Calculated properties

Within PBEsol, C1 Hf1 Mo1 (space group P31m) is found to have a N(E) within ~0.4 eV of E<sub>F</sub> of 0.521 states/eV per atom.
A V<sub>Ag</sub><sup>0</sup> center (next to 8 Ag and 5 Cu) in Ag2 Al1 Cu2 (space group I4mm) (25-atom cell) was studied in PBEsol, where its N(E) within ~0.4 eV of E<sub>F</sub> equals 0.277 states/eV per atom.
Within r2SCAN, a V<sub>Pt</sub><sup>0</sup> center (site 2 of 3) in Pt3 S2 Se4 (space group P3m1) (36-atom cell) is found to have a N(E) within ~0.4 eV of E<sub>F</sub> of 0.287 states/eV per atom.
Within r2SCAN, Ge1 Sn1 (space group F-43m) is found to have a N(E) within ~0.4 eV of E<sub>F</sub> of 0.036 states/eV per atom, an arithmetic mean of the Voigt and Reuss shear moduli of 35.76 GPa, a Hill Young's modulus E<sub>H</sub> of 88.08 GPa, a mixing enthalpy (reference states: Ge and Sn, both in space group Fd-3m) of 30.80 meV atom⁻¹, a Poisson's ratio (Hill) of 0.232 and a longitudinal sound velocity v<sub>l</sub> (polycrystalline) of 4.306 km/s.
Within r2SCAN, a neutral O interstitial in TiIr2Al (space group P4/mmm) (32-atom cell) is found to have a N(E) within ~0.4 eV of E<sub>F</sub> of 0.326 states/eV per atom.
Within AM05, Au3 Pt5 (space group I4/mmm) is found to have a N(E) within ~0.4 eV of E<sub>F</sub> of 0.926 states/eV per atom.
Within PBEsol, Zr3CN (space group R-3) is found to have a N(E) within ~0.4 eV of E<sub>F</sub> of 0.600 states/eV per atom.
CoCuSn2 (space group P-3m1) was studied in LAK, where its N(E) within ~0.4 eV of E<sub>F</sub> equals 0.588 states/eV per atom.
Within PBE, a Ni<sub>i</sub><sup>0</sup> center in Co1 Ni1 Si8 Ti2 (space group Cmmm) (24-atom cell) is found to have a N(E) within ~0.4 eV of E<sub>F</sub> of 0.365 states/eV per atom.
Within r2SCAN, Mo1 S2 Se2 Ti1 (space group P3m1) is found to have a N(E) within ~0.4 eV of E<sub>F</sub> of 0.200 states/eV per atom.
C1 Ge1 Si2 (space group P3m1) was studied in PBEsol, where its N(E) within ~0.4 eV of E<sub>F</sub> equals 0.192 states/eV per atom.
C1 N1 Nb1 Ti1 (space group P4/mmm) was studied in PBE, where its N(E) within ~0.4 eV of E<sub>F</sub> equals 0.383 states/eV per atom.
Within r2SCAN, a V<sub>Mn</sub><sup>0</sup> center in Fe1 Mn1 Ni1 (space group I4mm) (54-atom cell) is found to have a N(E) within ~0.4 eV of E<sub>F</sub> of 0.651 states/eV per atom, a spin polarisation near the Fermi level of -1.40 % and a largest local spin magnetic moment μ<sub>spin</sub> of 3.396 μB.
V substituting for Ti (site 1 of 2) in HfWTi2O8 (space group Pmm2) (1 in 4) was studied in r2SCAN, where its N(E) within ~0.4 eV of E<sub>F</sub> equals 0.202 states/eV per atom, its spin polarisation near the Fermi level equals 63.66 %, its total spin magnetic moment of the cell equals 4.946 μB and its largest local spin magnetic moment μ<sub>spin</sub> equals 1.233 μB.
Within PBE, dhcp Al (space group P6<sub>3</sub>/mmc) is found to have a N(E) within ~0.4 eV of E<sub>F</sub> of 0.405 states/eV per atom.
Within SCAN, Cu2 Th1 (space group P6/mmm) is found to have a N(E) within ~0.4 eV of E<sub>F</sub> of 0.645 states/eV per atom.
Nb2W2S7Se (space group Pm) was studied in LDA+SOC (remark: doubtful), where its N(E) within ~0.4 eV of E<sub>F</sub> equals 0.443 states/eV per atom.
Within r2SCAN, a neutral Sb vacancy (site 1 of 4) in In5AlN2Sb4 (space group Pm) (24-atom cell) is found to have a N(E) within ~0.4 eV of E<sub>F</sub> of 0.225 states/eV per atom.
Within LDA, Bi2Se (space group P-3m1) (remark: doubtful) is found to have a N(E) within ~0.4 eV of E<sub>F</sub> of 0.453 states/eV per atom.
Mo4 Nb1 P6 Ta1 (space group Cm) was studied in PBEsol, where its N(E) within ~0.4 eV of E<sub>F</sub> equals 0.430 states/eV per atom.
A neutral Mo vacancy in Mo6PtAl (space group Pm-3) (32-atom cell) was studied in LAK, where its N(E) within ~0.4 eV of E<sub>F</sub> equals 0.693 states/eV per atom.
Ba1 Ga8 Sr1 (space group C2/m) was studied in PBE, where its N(E) within ~0.4 eV of E<sub>F</sub> equals 0.278 states/eV per atom.
Within PBE, a neutral O vacancy (6-fold site) in Sr2TiNbO6 (space group I4/m) (30-atom cell) (remark: doubtful: the average over energy may be far from the value at the Fermi level itself, and can even change the other way) is found to have a N(E) within ~0.4 eV of E<sub>F</sub> of 0.296 states/eV per atom.
A V<sub>Mo</sub><sup>0</sup> center in hexagonal Laves phase Be<sub>2</sub>Mo (36-atom cell) was studied in PBEsol, where its N(E) within ~0.4 eV of E<sub>F</sub> equals 0.315 states/eV per atom.
Al1 Bi3 Ga2 (space group P3m1) was studied in PBEsol (remark: doubtful), where its N(E) within ~0.4 eV of E<sub>F</sub> equals 0.111 states/eV per atom.
A neutral Al vacancy in TiNbAlC (space group P-3m1) (32-atom cell) was studied in PBE, where its N(E) within ~0.4 eV of E<sub>F</sub> equals 0.472 states/eV per atom.
Within PBE+D3(BJ), Nb1 S8 Ta3 (space group Cm) (remark: doubtful) is found to have a N(E) within ~0.4 eV of E<sub>F</sub> of 0.626 states/eV per atom.
Within PBE+D3, a neutral In-on-Sb antisite (next to 4 In) in In2GaSb3 (space group P3m1) (24-atom cell) is found to have a N(E) within ~0.4 eV of E<sub>F</sub> of 0.200 states/eV per atom.
Within RPBE, a Ga<sub>Si</sub> center (site 6 of 7) in C8 Nb1 Si7 (space group P3m1) (14.3% Ga) is found to have a N(E) within ~0.4 eV of E<sub>F</sub> of 0.155 states/eV per atom.
Within vdW-DF-cx, Hf1 Mo2 Si4 Ti1 (space group Pm) is found to have a N(E) within ~0.4 eV of E<sub>F</sub> of 0.674 states/eV per atom.
Within PBE, a V<sub>N</sub><sup>0</sup> center (site 1 of 3) in C3 Hf4 N3 Nb2 (space group Pm) (24-atom cell) is found to have a N(E) within ~0.4 eV of E<sub>F</sub> of 0.285 states/eV per atom.
Within PBE, an Au<sub>Ni</sub> center in Co1 Ni1 Si4 (space group R-3m) (1 in 4) is found to have a N(E) within ~0.4 eV of E<sub>F</sub> of 0.206 states/eV per atom.